First-principles data

LDA run on Ga5P4Sb(100) surface (I-4m2), 7.9 Å thick (remark: doubtful: it includes the strain energy of another functional's geometry) finished: surface formation energy = 0.9 J m-2